Calculations on La3MgAlSe7 [P63] with r2SCAN+rVV10 yield a modulus of elasticity in shear of 26.2 GPa, an elastic modulus of 67.4 GPa, a Poisson's ratio of 0.29, a ρ$_{calc}$ of 5.47 g cm⁻³, a bulk modulus −V(∂P/∂V) of 52.3 GPa and a universal anisotropy index (5G_V/G$_R$ + K$_V$/K$_R$ − 6) of 1.0.
With r2SCAN, we obtain for BaO$_5$Zr$_2$ [C2/m] a modulus of elasticity in shear of 53.9 GPa, an elastic modulus of 141 GPa, a Poisson's ratio of 0.31, a ρ$_{calc}$ of 5.44 g cm⁻³, a bulk modulus −V(∂P/∂V) of 121 GPa and a universal anisotropy index (5G_V/G$_R$ + K$_V$/K$_R$ − 6) of 0.71.
With r2SCAN+rVV10, we obtain for S$_2$Se$_4$Ta$_2$V [R3m] a modulus of elasticity in shear of 27.8 GPa, an elastic modulus of 70.0 GPa, a Poisson's ratio of 0.26, a ρ$_{calc}$ of 7.02 g cm⁻³, a bulk modulus −V(∂P/∂V) of 38.6 GPa and a universal anisotropy index (5G_V/G$_R$ + K$_V$/K$_R$ − 6) of 5.2.
With r2SCAN+rVV10, we obtain for Sr4Pd [I4/mmm] a modulus of elasticity in shear of 10.8 GPa, an elastic modulus of 26.7 GPa, a Poisson's ratio of 0.23, a ρ$_{calc}$ of 3.35 g cm⁻³, a bulk modulus −V(∂P/∂V) of 16.1 GPa and a universal anisotropy index (5G_V/G$_R$ + K$_V$/K$_R$ − 6) of 0.17.
Calculations on C$_2$Sc$_3$Te$_2$Zr [P3m1] with r2SCAN yield a modulus of elasticity in shear of 74.4 GPa, an elastic modulus of 183 GPa, a Poisson's ratio of 0.23, a ρ$_{calc}$ of 5.74 g cm⁻³, a bulk modulus −V(∂P/∂V) of 114 GPa and a universal anisotropy index (5G_V/G$_R$ + K$_V$/K$_R$ − 6) of 0.05.
With r2SCAN, we obtain for TiMnGe [P-62m] a modulus of elasticity in shear of 75.1 GPa, an elastic modulus of 185 GPa, a Poisson's ratio of 0.23, a ρ$_{calc}$ of 6.36 g cm⁻³, a bulk modulus −V(∂P/∂V) of 114 GPa and a universal anisotropy index (5G_V/G$_R$ + K$_V$/K$_R$ − 6) of 0.36.
Calculations on Cr$_4$ScTa [F$\bar{4}$3m] with r2SCAN yield a modulus of elasticity in shear of 77.9 GPa, an elastic modulus of 208 GPa, a Poisson's ratio of 0.33, a ρ$_{calc}$ of 8.55 g cm⁻³, a bulk modulus −V(∂P/∂V) of 209 GPa and a universal anisotropy index (5G_V/G$_R$ + K$_V$/K$_R$ − 6) of 0.09.
With r2SCAN+U, we obtain for CoO$_6$RuSr$_2$ [C2/m] a modulus of elasticity in shear of 71.2 GPa, an elastic modulus of 186 GPa, a Poisson's ratio of 0.31, a ρ$_{calc}$ of 5.98 g cm⁻³, a bulk modulus −V(∂P/∂V) of 162 GPa and a universal anisotropy index (5G_V/G$_R$ + K$_V$/K$_R$ − 6) of 0.43.
With r2SCAN, we obtain for MgPdPtAl [F-43m] a modulus of elasticity in shear of 40.0 GPa, an elastic modulus of 110 GPa, a Poisson's ratio of 0.38, a ρ$_{calc}$ of 9.90 g cm⁻³, a bulk modulus −V(∂P/∂V) of 153 GPa and a universal anisotropy index (5G_V/G$_R$ + K$_V$/K$_R$ − 6) of 4.8.
With r2SCAN, we obtain for NbPdPtAl [P4mm] a modulus of elasticity in shear of 82.6 GPa, an elastic modulus of 219 GPa, a Poisson's ratio of 0.32, a ρ$_{calc}$ of 11.5 g cm⁻³, a bulk modulus −V(∂P/∂V) of 207 GPa and a universal anisotropy index (5G_V/G$_R$ + K$_V$/K$_R$ − 6) of 0.75.
With r2SCAN, we obtain for CaGe$_2$MgNi$_2$ [P$\bar{3}$m1] a modulus of elasticity in shear of 49.2 GPa, an elastic modulus of 123 GPa, a Poisson's ratio of 0.25, a ρ$_{calc}$ of 5.32 g cm⁻³, a bulk modulus −V(∂P/∂V) of 80.4 GPa and a universal anisotropy index (5G_V/G$_R$ + K$_V$/K$_R$ − 6) of 1.1.
With r2SCAN, we obtain for O$_7$P$_2$Th [Pa$\bar{3}$] a modulus of elasticity in shear of 30.1 GPa, an elastic modulus of 83.0 GPa, a Poisson's ratio of 0.38, a ρ$_{calc}$ of 3.72 g cm⁻³, a bulk modulus −V(∂P/∂V) of 114 GPa and a universal anisotropy index (5G_V/G$_R$ + K$_V$/K$_R$ − 6) of 0.67. Measurements on it find a density of 4.06 g/cm³ (α, cubic, powder).